Calculations on Na interstitial at the Si-core 90° Shockley partial dislocation in SiC [No. 216] (Burgers vector 1/6⟨112⟩, line along ⟨110⟩, glide plane (111), core structure: glide set, with the double-period reconstruction, one defect per 12.3 Å of line) with dielectric-dependent r2SCAN hybrid on r2SCAN geometries (remark: the same calculation in r2SCAN missed its lab check in Si) yield a binding energy to the dislocation in charge state +1 (positive = attractive) of 3.23 eV.